Simulation summary

According to r2SCAN, the neutral O vacancy (VO) in SrTeO4 (I4_1/a) (24-atom supercell) has a computed widest gap near the Fermi level of 2.806 eV and a computed gap between filled and empty levels of 2.806 eV.

At the r2SCAN+SOC level, Ag2SnSb (P2_1/m) shows a density of states within about 0.4 eV of the Fermi level of 0.349 states/eV per atom.

According to PBEsol, InFeTa2O8 (Cm) has a volume of 13.6 Å³ per atom.

According to AM05, RbICl6 (R-3m) has a hole mass (harmonic mean over directions) of 0.514 m_e.

According to mBEEF, the (11-20) Ba2PdSe surface (R-3m) (slab thickness = 4.6 Å) (remark: doubtful: it includes the strain energy of another functional's geometry) has a surface energy of 0.43 J/m².

According to PBEsol, W2Nb2V3CrC6 (Pm) has a density of states within about 0.4 eV of the Fermi level of 0.509 states/eV per atom and an energy of mixing from WNbV2C3 and WNbCr2C3 in the R3m structure of -28.18 meV/atom.

According to PET-MAD-S 1.6 (machine-learned potential), Y3Sc3SiSe3S2 (P1) has a formation energy of -1.89 eV per atom.

According to PBEsol+DMFT, the neutral Cr vacancy (VCr) in CrTiHfN3 (P3m1) (24-atom supercell) (remark: not the ground state) has a largest lasting moment of a d shell in the paramagnet of 2.210 μB and a largest instantaneous moment of a d shell of 2.632 μB.

According to r2SCAN, substitutional Ge on the Sb site (GeSb) in La3SbO3 (P-1) (1 of 4 replaced) has a computed gap between filled and empty levels of 0.000 eV.

According to HSE06, AuCu (Pm-3m) has a density of states within about 0.2 eV of the Fermi level of 0.230 states/eV per atom and a mean Fermi velocity of 15.47 10⁵ m/s.

At the PBEsol level, the (0 1 0) LaNiO3 surface (C2/c) (slab thickness = 8.2 Å) shows a mean distance to the nearest neighbour of 1.978 Å, a distance between the film's outermost nuclei of 7.454 Å and a shortest distance between two atoms of 1.832 Å.

At the r2SCAN level, IrCoRhAl4 (Amm2) shows a bulk modulus of 179 GPa.

At the MACE-MPA-0 (machine-learned potential) level, AcZnAsO (P4/nmm) (remark: without LO-TO splitting) shows a highest zone-center phonon of 417 cm⁻¹.

At the HSE06 level, the (1 0 0) AuCu2NiSn2 surface (C2/m) (slab thickness = 6.5 Å) (remark: doubtful) shows a density of states within about 0.2 eV of the Fermi level of 0.471 states/eV per atom.

At the PBEsol level, Ti2Ta2Ru3Cu (R3m) shows a lowest optical phonon at the zone centre (negative if imaginary) of 64.80 cm⁻¹.

At the PBEsol level, the (0 0 1) SrPO3F surface (P2_1/c) (slab thickness = 3.4 Å) shows a computed smallest direct gap of 4.878 eV.